{"formula": "adsorbed Mn cluster of size n = 6 on Ti(0001)", "case": "lowest form found, unreacted with the surface", "xc": "r2SCAN+rVV10", "remark": "this method missed its lab check; a larger cell may hold a lower, longer shape; the slab's magnetism may be an artefact; a cluster changed between flat and heaped in this method; its magnetic state differs between methods", "binding energy of one atom to the rest of the adsorbed cluster, relative to an isolated adatom (positive if bound) [eV]": 0.61}